crystal, system, method, remark, 0 K thermochemical threshold energy [eV]
the gas-phase dissociative ionization e⁻ + HfBr(NMe2)3 → HfBr(NMe2)2 + NMe2⁺ (rearranged) + 2 e⁻, -, PBE0-D3(BJ)//ωB97X-D3(BJ), not checked against measurements, 9.96
the gas-phase dissociative electron attachment e⁻ + MoO2Cl2(thf) → MoOCl2(thf)⁻ (as loosely held pieces) + O, thf: tetrahydrofuran, B2GP-PLYP-D3(BJ)//ωB97X-D3(BJ), not checked against measurements, 4.68
gas-phase ion-pair formation e⁻ + TiCl3(hmds) → TiCl3⁻ + hmds⁺ (rearranged) + e⁻, hmds: bis(trimethylsilyl)amido, B2GP-PLYP-D3(BJ)//ωB97X-D3(BJ), not checked against measurements, 7.70
gas-phase dissociative ionization e⁻ + Mg(NHMe)(NEtMe) → Mg(NEtMe) + NHMe⁺ (rearranged) + 2 e⁻, -, r2SCAN-D4//ωB97X-D3(BJ), not checked against measurements, 9.09
gas-phase dissociative electron attachment e⁻ + TiCl3(hfac) → TiCl2(hfac)⁻ + Cl, hfac: hexafluoroacetylacetonato, ωB97M-V//ωB97X-D3(BJ), not checked against measurements; spin-contaminated, -0.16
the gas-phase ion-pair formation e⁻ + NbF4(NEtMe) → NbF3(NEtMe)⁺ + F⁻ + e⁻, -, ωB97M-V//ωB97X-D3(BJ), not checked against measurements, 8.77
gas-phase dissociative ionization e⁻ + Mg(tBu)2 → Mg(tBu) + tBu⁺ + 2 e⁻, -, B2GP-PLYP-D3(BJ)//ωB97X-D3(BJ), not checked against measurements, 8.61
gas-phase dissociative ionization e⁻ + Ti(NCO)(NMe2)3 → Ti(NCO)(NMe2)2⁺ + NMe2 + 2 e⁻, -, ωB97M-V//ωB97X-D3(BJ), not checked against measurements, 9.80
gas-phase dissociative electron attachment e⁻ + Pt(CO)2(py) → Pt(CO)(py)⁻ + CO, py: pyridine, r2SCAN-D4//ωB97X-D3(BJ), not checked against measurements, -0.06
"hfac⁻ formation by DEA to gaseous GaCl2(1,1,1,5,5,5-hexafluoropentane-2,4-dionato), with GaCl2 as the neutral co-fragment", hfac: hexafluoroacetylacetonato, B2GP-PLYP-D3(BJ)//ωB97X-D3(BJ), not checked against measurements, 0.48
the gas-phase dissociative electron attachment e⁻ + InCl2(hmds) → InCl2⁻ + hmds, hmds: bis(trimethylsilyl)amido, PBE0-D3(BJ)//ωB97X-D3(BJ), not checked against measurements, -0.03
gas-phase dissociative electron attachment e⁻ + La(NH2)(NMe2)2 → La(NH2)(NMe2) + NMe2⁻, -, B2GP-PLYP-D3(BJ)//ωB97X-D3(BJ), not checked against measurements, 3.04
gas-phase ion-pair formation e⁻ + SnCl2(NMe2) → SnCl2⁻ + NMe2⁺ (rearranged) + e⁻, -, r2SCAN-D4//ωB97X-D3(BJ), not checked against measurements, 5.43
gas-phase dissociative electron attachment e⁻ + TiCpF2 → TiCpF⁻ + F, -, CCSD(T)//ωB97X-D3(BJ), not checked against measurements; a ground state's spin is unsure, 5.87
gas-phase ion-pair formation e⁻ + ScH(iPr)2 → ScH(iPr)⁺ + iPr⁻ + e⁻, -, B2GP-PLYP-D3(BJ)//ωB97X-D3(BJ), not checked against measurements, 8.67
gas-phase dissociative electron attachment e⁻ + MnCp(CO)(PH3) → Mn(CO)(PH3)⁻ + Cp, -, ωB97M-V//ωB97X-D3(BJ), not checked against measurements; a ground state's spin is unsure; spin-contaminated, 3.21
the gas-phase dissociative electron attachment e⁻ + BCl2(NiPr2) → BCl(NiPr2)⁻ + Cl, -, PBE0-D3(BJ)//ωB97X-D3(BJ), not checked against measurements, 4.63
the gas-phase dissociative ionization e⁻ + BCl2(hfac) → BCl(hfac) + Cl⁺ + 2 e⁻, hfac: hexafluoroacetylacetonato, ωB97M-V//ωB97X-D3(BJ), not checked against measurements, 15.59
gas-phase dissociative ionization e⁻ + Pt(OH)(dmap) → Pt(dmap)⁺ + OH + 2 e⁻, dmap: 1-dimethylamino-2-propoxo, B2GP-PLYP-D3(BJ)//ωB97X-D3(BJ), not checked against measurements, 10.27
the gas-phase dissociative electron attachment e⁻ + Y(NEtMe)2(OH) → Y(NEtMe)(OH) + NEtMe⁻, -, ωB97M-V//ωB97X-D3(BJ), not checked against measurements, 2.97
gas-phase dissociative ionization e⁻ + Mn(EtCp)(OH) → Mn(EtCp) + OH⁺ + 2 e⁻, -, r2SCAN-D4//ωB97X-D3(BJ), not checked against measurements, 17.04
gas-phase dissociative ionization e⁻ + SiPhCl3 → SiCl3 + Ph⁺ + 2 e⁻, -, CCSD(T)//ωB97X-D3(BJ), not checked against measurements, 12.69
gas-phase ion-pair formation e⁻ + Si(NMe2)2 → Si(NMe2)⁻ + NMe2⁺ (rearranged) + e⁻, -, PBE0-D3(BJ)//ωB97X-D3(BJ), not checked against measurements; a ground state's spin is unsure, 9.03
gas-phase dissociative ionization e⁻ + Zr(NMe2)3 → Zr(NMe2)2 + NMe2⁺ (rearranged) + 2 e⁻, -, r2SCAN-D4//ωB97X-D3(BJ), not checked against measurements; a ground state's spin is unsure, 9.70
gas-phase dissociative electron attachment e⁻ + AcOnBu → CH3CH2CH2CH2O + CH3CO⁻, parent molecule: butyl acetate, CCSD(T)//ωB97X-D3(BJ), not checked against measurements, 3.84
gas-phase dissociative ionization e⁻ + AsCl2(OtBu) → AsCl(OtBu)⁺ + Cl + 2 e⁻, -, CCSD(T)//ωB97X-D3(BJ), not checked against measurements, 10.69
gas-phase dissociative ionization e⁻ + CrO2(OH)(OiPr) → CrO2(OH) + OiPr⁺ (rearranged) + 2 e⁻, -, PBE0-D3(BJ)//ωB97X-D3(BJ), not checked against measurements; the double hybrid and the other functionals disagree, 8.62
gas-phase dissociative electron attachment e⁻ + B(CH2tBu)Cl2 → B(CH2tBu)Cl + Cl⁻, -, CCSD(T)//ωB97X-D3(BJ), not checked against measurements, 1.59
gas-phase dissociative electron attachment e⁻ + Pt(CO)3(NMe3) → Pt(CO)2(NMe3)⁻ (as loosely held pieces) + CO, -, B2GP-PLYP-D3(BJ)//ωB97X-D3(BJ), not checked against measurements, 0.40
the gas-phase ion-pair formation e⁻ + As(NMe2)3 → As(NMe2)2⁻ + NMe2⁺ (rearranged) + e⁻, -, PBE0-D3(BJ)//ωB97X-D3(BJ), not checked against measurements, 7.42
gas-phase dissociative electron attachment e⁻ + La(SiMe3)Cl2 → La(SiMe3)Cl + Cl⁻, -, PBE0-D3(BJ)//ωB97X-D3(BJ), not checked against measurements, 1.87
gas-phase dissociative ionization e⁻ + HfH(NMe2)3 → HfH(NMe2)2 + NMe2⁺ (rearranged) + 2 e⁻, -, PBE0-D3(BJ)//ωB97X-D3(BJ), not checked against measurements, 10.00